Computed values

| Compound | Symmetry | Method | Result |
|---|---|---|---|
| Al2Ir | C2/m, #12 | DFT (r2SCAN) | bulk resistivity at room temperature 28 μΩ cm |
| Y3PSe2 | P-3m1 | MS2 | average volume per atom 23 Å3/atom |
| Al2MoVN4 | P3m1, #156 | hybrid DFT (HSE06) | DOS within ~0.2 eV of E_F 0.194 states/eV per atom |
| B2PSb | R3m, #160 | DFT (LDA) | formation energy per atom 0.1 eV atom⁻¹ |